am-InGaZnO4, O atom (bonded to 2 Ga and 1 Zn; 3.70 Å from the defect) at an O vacancy holding one H (charge +1; as H on metal; the missing O was bonded to 2 Ga and 2 Zn; nearest metals Zn at 1.7 Å, Ga at 1.7 Å, Ga at 2.3 Å, Zn at 2.6 Å and Zn at 3.6 Å); HSE06 on r2SCAN geometries (remark: such values missed their lab check; a learned potential made the glass); quadrupole coupling C_Q of ¹⁷O 4.79 MHz